Compound & Space group & Theory & Formation energy per atom [eV per atom] & measured \\
\hline
Nb1 Ni5 & F-43m & r2SCAN & -0.18 & - \\
Al1 Ge1 Na1 & P4/nmm & r2SCAN+rVV10 & -0.26 & - \\
LiHf2ZrSe6 & P-31m & r2SCAN & -1.56 & - \\
N5 O3 Ra1 Ti5 Zr1 & I4/mmm & r2SCAN & -2.40 & - \\
CaGeO3 perovskite & Pnma & HSE06 & -2.30 & CaGeO3 (triclinic, P-1): formation enthalpy = -1285.3 kJ/mol, or -2.6642 eV/atom (298 K) \\
Mg1 Ni1 O8 Pt3 & R-3m & r2SCAN+U & -1.14 & - \\
TiTaTe4 & P2/m & r2SCAN+rVV10 & -0.61 & - \\
Bi2 Cd1 Ge1 O6 & Pc & r2SCANh & -1.43 & - \\
Mn1 Si6 Ta1 W1 & I4mm & r2SCAN & -0.28 & - \\
ZrMoO4 & P21/c & SCAN & -2.90 & - \\
Ir2 Ru1 Zn9 & P6$_3$/mmc & r2SCAN & -0.21 & - \\
Au4 Sr1 Zn2 & I4/mmm & r2SCAN & -0.47 & - \\
YNi4Zn2 & I4/mmm & r2SCAN & -0.26 & - \\
Mo1 O32 Sn11 Ti4 & Fmmm & r2SCANh & -2.22 & - \\
BiGeTe3 & C2/m & r2SCAN+rVV10 & -0.19 & - \\
F8 Mn1 Ni1 & P2/c & r2SCAN+rVV10 & -2.10 & - \\
Be2FeAl3O8 & P21/m & r2SCAN+U & -3.00 & - \\
Cs2La2Ti3O10 & P21/c & r2SCAN & -3.29 & - \\
Ni2 O8 W3 & P6$_3$mc & r2SCAN+U & -1.70 & - \\
Ba9 Hf7 O21 & P4/mmm & r2SCAN & -3.40 & - \\
Sr2MgWO6 & I4/m & r2SCAN & -3.02 & - \\
Pd1 S2 & P-1 & r2SCAN+rVV10 & -0.33 & Pd1 S2 (Pbca): formation enthalpy = -81.2 kJ/mol (298 K) \\
Ge4 Mo7 Si12 Ta1 & P4/mmm & r2SCAN & -0.33 & - \\
Ca2GaAl3O8 & Pm & r2SCAN & -3.10 & - \\
Al1 Ge1 Te1 & R-3m & vdW-DF3-opt2 & -0.28 & - \\
Mg3Pt5B & P63/mcm & r2SCAN & -0.53 & - \\
As3 In4 Rb1 Te2 & P-4m2 & r2SCAN & -0.58 & - \\
Os7 Si8 & R3 & r2SCAN & -0.35 & - \\
As1 P1 Sc2 & R-3m & PBEsol & -1.49 & - \\
tetragonal YC$_2$ & I4/mmm & r2SCAN+rVV10 & -0.38 & formation enthalpy = -0.376 eV/atom (298.15 K) \\
Cu1 Hg1 Pd5 Ru1 Sc8 & P4/nmm & r2SCAN & -0.74 & - \\
Ba9 F53 Nb7 & P1 & r2SCAN & -3.77 & - \\